A neutral Cl vacancy in rhombohedral Tl2Cs2Cl3F3 in R3m, No. 160 (30-atom cell) was studied in DFT-r2SCAN, where its total spin moment per cell equals 1 Bohr magnetons and its max. atomic spin moment m_s equals 0.159 Bohr magnetons.

Within DFT-PBEsol, Sn substituting for Ga (site 2 of 4) in rhombohedral ordered Ga0.5Al0.5N in R3m, No. 160 (8.33% Sn) (remark: doubtful) is found to have a total spin moment per cell of 0.277 Bohr magnetons and a max. atomic spin moment m_s of 0.029 Bohr magnetons.

A neutral N vacancy (site 6 of 6) in In2AlN3 in P3m1 (36-atom cell) was studied in DFT-PBEsol (remark: doubtful), where its total spin moment per cell equals 0.116 Bohr magnetons and its max. atomic spin moment m_s equals 0.006 Bohr magnetons.

Within RPBE, Cd substituting for Au in cubic intermetallic RbAu in Pm-3m, No. 221 (1 in 16) (remark: doubtful) is found to have a total spin moment per cell of 0.157 Bohr magnetons and a max. atomic spin moment m_s of 0.032 Bohr magnetons.

Within DFT-PBEsol, a neutral Ge vacancy in orthorhombic ordered Sn0.5Ge0.5O2 in Pmn21, No. 31 (24-atom cell) is found to have a total spin moment per cell of 3.999 Bohr magnetons and a max. atomic spin moment m_s of 0.604 Bohr magnetons.

A neutral Al vacancy in monoclinic AlGa3PAs3 in Pm, No. 6 (32-atom cell) was studied in DFT-PBEsol (remark: doubtful: the moment doesn't fit the electron count, so bands are partly filled on this k-mesh), where its total spin moment per cell equals 1.876 Bohr magnetons and its max. atomic spin moment m_s equals 0.146 Bohr magnetons.

Within DFT-r2SCAN, a neutral As vacancy (site 3 of 3) in monoclinic ordered In0.4Al0.6As in C2, No. 5 (40-atom cell) (remark: doubtful) is found to have a total spin moment per cell of 1 Bohr magnetons and a max. atomic spin moment m_s of 0.088 Bohr magnetons.

A neutral Se vacancy (site 1 of 3) in monoclinic ordered HfSe1.5Te0.5 in P21/m, No. 11 (24-atom cell) was studied in DFT-PBE (remark: doubtful: the moment doesn't fit the electron count, so bands are partly filled on this k-mesh), where its total spin moment per cell equals 1.692 Bohr magnetons and its max. atomic spin moment m_s equals 0.545 Bohr magnetons.

Within DFT-HSE06, Pb substituting for In in a sheet of InSe (1 in 18) (remark: doubtful) is found to have a total spin moment per cell of 1 Bohr magnetons.

Within PBEsol0, Cl substituting for S (site 6 of 6) in monoclinic ordered W0.25Mo0.75S2 in Cm, No. 8 (4.17% Cl) (remark: doubtful) is found to have a total spin moment per cell of 0.000 Bohr magnetons and a max. atomic spin moment m_s of 0.003 Bohr magnetons.

Within optB88-vdW, a neutral Bi vacancy in orthorhombic Bi2O2S in Fmmm, No. 69 (25-atom cell) (remark: doubtful: the moment doesn't fit the electron count, so bands are partly filled on this k-mesh) is found to have a total spin moment per cell of 0.605 Bohr magnetons and a max. atomic spin moment m_s of 0.068 Bohr magnetons.

Within DFT-PBE, a neutral C vacancy (site 4 of 5) in trigonal ordered Sn0.2Si0.8C in P3m1, No. 156 (30-atom cell) (remark: doubtful) is found to have a total spin moment per cell of 0.125 Bohr magnetons and a max. atomic spin moment m_s of 0.021 Bohr magnetons.

Within DFT-PBE, Sb substituting for Pt in tetragonal potassium platinum chloride (K2PtCl4) in P4/mmm, No. 123 (25% Sb) (remark: doubtful) is found to have a total spin moment per cell of 0.999 Bohr magnetons and a max. atomic spin moment m_s of 0.576 Bohr magnetons.

As substituting for Se in cubic Na3SbSe4 in I-43m, No. 217 (1 in 16) was studied in mBJ, where its total spin moment per cell equals 1 Bohr magnetons and its max. atomic spin moment m_s equals 0.436 Bohr magnetons.

Within PBE+D3, As substituting for S in orthorhombic SiS2 (1 in 24) is found to have a total spin moment per cell of 1 Bohr magnetons and a max. atomic spin moment m_s of 0.669 Bohr magnetons.

Within DFT-r2SCAN, Ga substituting for Ti in a sheet of TiZrP2Cl2 (1 in 6) is found to have a total spin moment per cell of 1 Bohr magnetons and a max. atomic spin moment m_s of 0.159 Bohr magnetons.